Calculated properties

[r2SCAN] amorphous Ga-Zn-O with Ga:Zn = 1:1, Zn atom (bonded to 4 O; to 5 O without the defect; 3.42 Å from the defect) at interstitial H (charge -1; as H on metal; nearest metals Zn at 1.7 Å, Zn at 1.7 Å, Ga at 2.6 Å, Ga at 3.0 Å and Zn at 3.4 Å) (remark: not checked against measurements; a learned potential made the glass; the structure isn't a minimum in HSE06; usually not the lowest form at this charge; without the cell's charged background, about 0.2 eV higher per unit of positive charge; with the core hole its sign may differ): initial-state Zn 1s core-level shift (CLS) from the mean Zn binding energy in the defect-free film = 0.43 eV, initial-state Zn 1s core-level binding energy shift relative to the same atom in the defect-free structure = 0.27 eV
[PBEsol] Hf0.5Zr0.5O2 in the monoclinic P21/c phase, Ga substituting on 3.12% of cation sites and F on 1.56% of anion sites, stress-free, one quasi-random Zr16Hf15GaO63F cell (remark: not checked against measurements): mean electronic dielectric constant = 5.08
[HSE06] substitutional Ga on an Hf site near the amorphous HfO2/amorphous In3GaZn2O8 interface, 5.8 Å into the amorphous HfO2 from interface 1, at a site bonded to 6 O (remark: one site in one model): total spin moment in charge state 0 = 1 μ_B, minimum bond length at the Ga atom (Ga–O bond), charge state 0 = 1.917 Å, Q(Ga) from IAO analysis, charge state 0 = 1.04 e, max. Hirshfeld spin per atom (O, q = 0) = 0.61 μ_B
[r2SCAN molecular dynamics] fluorinated monoclinic-HfO2(001) slab with 7.6 bridging F atoms/nm², recoil ejection of Hf from the surface, kick 25° from the outward normal at a random open azimuth to the Hf atom, which has 4 Hf-O and 2 Hf-F bonds to the surface and lies 1.13 Å below the highest atom, 1.06 nm² cell at 0 K, one trajectory after a recoil of 30.67 eV (remark: may be off, as the trajectory didn't conserve energy well): ΔPE at 10.81 fs = 2.12 eV, ΔPE at 20.74 fs = 4.10 eV, ΔPE at 31.24 fs = 5.75 eV, ΔPE at 42.74 fs = 8.57 eV, ΔPE at 57.71 fs = 12.66 eV, ΔPE at 72.68 fs = 12.30 eV
[r2SCAN+rVV10] parallel-plate capacitor of wurtzite-type Zn0.67Mg0.33O(0001) with both Cu(111) plates grounded, 8 cation planes thick, ordered alloy with zigzag chains of the rarer cation, fcc Cu strained to fit the film, abrupt single-domain model, at the interface that the polarization points away from (remark: not checked against measurements): areal density of Mg(film)–Cu(electrode) contacts = 9.8 per nm², minimum distance between Mg in the film and Cu in the electrode = 2.86 Å, average Mg(film)–Cu(electrode) contact distance = 3.04 Å
[r2SCAN on HSE06 geometries] GaN, defect pair of a B substitutional on Ga and a Be substitutional on Ga, charge 0, spin 1/2, about Cs symmetry, nucleus: N with 1 B at 1.67 Å and 3 Ga at 1.98 to 2.00 Å, 2.51 Å from the atom with the most spin: C_Q(¹⁴N) = 1.07 MHz, N↑ − N↓ in the atom's Voronoi cell = 0.093 electrons
[ωB97M-V/SMD//B3LYP-D4] hydrolysis of the Si–C bond of SiF3-CH3 (a low-k organosilicate cluster model) in aqueous solution, 1 further explicit water, in pure water, associative path (remark: this method missed its lab check): Gibbs energy of activation at 25 °C taken as the largest increase from the reactants or any preceding minimum = 163.8 kJ mol⁻¹, per-bond log10 TST rate (rate in s⁻¹) in water alone at T = 25 °C = -15.9
[DLPNO-CCSD(T)/CBS//B3LYP-D4 plus ωB97M-V/SMD solvation] Si–O bond cleavage in Si(OSiH3)F2-OSiH3 (a cluster model of SiO2) by F⁻ in aqueous solution, 2 further explicit waters, etchant at 1 mol/L, a second alternative to the lowest path found, associative path (remark: this method missed its lab check; rough, as a constrained structure stands in for a saddle): Gibbs energy of activation at 25 °C taken as the largest increase from the reactants or any preceding minimum = 77.5 kJ mol⁻¹
[G0W0@ωB97X-D3(BJ)//ωB97X-D3(BJ)] gaseous CO, name: carbon monoxide: ionization energy of occupied level 1, counted from the highest, degenerate levels grouped = 14.2 eV, ionization energy of occupied level 2, counted from the highest, degenerate levels grouped = 17.1 eV, ionization energy of occupied level 3, counted from the highest, degenerate levels grouped = 20.0 eV
[HSE06] monoclinic ZrO2 (P2_1/c, #14), defect pair of a Cl substitutional on O and interstitial F, charge +1, spin 1/2, on the O site with 3 Zr at a mean 2.09 Å, about C1 symmetry, nucleus: Cl with 1 O at 2.21 Å, 4 Zr at 2.47 to 2.92 Å and 1 F at 2.49 Å, part of the defect, 2.21 Å from the atom with the most spin (remark: this charge is never the stable one; the isotropic part lacks core polarization; in a test radical the isotropic part was over 25% off the all-electron value): chlorine-35 hyperfine interaction principal value closest to zero = 40.6 MHz, intermediate-magnitude principal value of the ³⁵Cl hyperfine tensor = 41.1 MHz, largest-magnitude principal component of A(³⁵Cl) = 187 MHz
[r2SCAN] C (Fd-3m, #227), defect pair of a substitutional Al atom and a substitutional O atom, charge 0, Cs symmetry: ⟨d(O–C)⟩ over 2 C neighbors of the defect O = 1.459 Å, net integrated spin magnetization = 1 μ_B
[ωB97M-V/SMD//B3LYP-D4] first transition state in the aqueous cleavage of the Si-O bond of Si(OH)3-OAs(OH)2 (a cluster model of arsenic-doped oxide) by water (helped by NH3), 3 further explicit waters, etchant at 1 mol/L, associative path; at this point: Si-O forms and H transfer: bond order (Wiberg) of the Si–O linkage to the departing fragment = 0.70, partial charge on the central Si from IAO population analysis = 1.84 e, IAO-derived partial atomic charge on the O being displaced = -0.98 e, Wiberg bond index (WBI) for the incipient Si–O bond = 0.40
[CCSD(T)//ωB97X-D3(BJ)] homogeneous gas-phase protolytic reaction between TiBr4 and PH3 producing Ti(PH2)Br3 and HBr (remark: the same calculation in ωB97M-V missed its lab check on transition metals' reaction enthalpies): H(products) − H(reactants) at 298 K = 120.8 kJ mol⁻¹
[r2SCAN+rVV10] parallel-plate capacitor of wurtzite-type Al0.67Sc0.33N(0001) with both Pt(111) plates grounded, 8 cation planes thick, ordered alloy with zigzag chains of the rarer cation, fcc Pt strained to fit the film, abrupt single-domain model, polarized from bottom to top, with one N vacancy in the outermost layer at the bottom interface, one per 55 Å², neutral cell, planes counted from the interface that the polarization points away from (remark: not checked against measurements): mean Bader charge per cation in cation plane 7 = 2.23 e, mean Bader charge per cation in cation plane 8 = 2.19 e
[optB88-vdW//rev-vdW-DF2] the reaction Ir(Me-amd)(CO)2* → Ir(CH3NC(CH3)NCH2)(CO)2* + H* on Ir(111) precovered with 6.2 CH3 per nm², 1.61 nm² cell, Me-amd: N,N'-dimethylacetamidinate (remark: the same calculation in rev-vdW-DF2 missed its lab check on clean surfaces' barriers): activation energy from the adsorbed reactant = 1.00 eV, apparent activation barrier, referenced to the gas-phase reactant = -0.80 eV, ΔE_a,app (covered − clean), with gas-phase reference states = 2.04 eV
[r2SCAN ΔSCF on r2SCAN+rVV10 geometries] bare TiN(100), W atom (in Cl4W; bonded to 4 Cl, and to N of the surface) of the adsorbed product of the step WCl5 → WCl4* + Cl*, coverage 0.86 per nm² (remark: not checked against measurements; may be in another magnetic state; the product may have lower forms; less sure for a transition metal in a compound): E_B(W 4f7/2) + Φ(adsorbate-free surface) − E_B(W 4f7/2 of W bonded to 6 F in gas-phase WF6) = -11.31 eV, initial-state W 4f7/2 binding energy shift (vs. W bound to 6 F in gaseous WF6, work function of the adsorbate-free surface added) = -6.73 eV, final-state (FS) term of the W 4f7/2 CLS (ref. W bound to 6 F in WF6 gas, adsorbate-free surface WF added) = -4.58 eV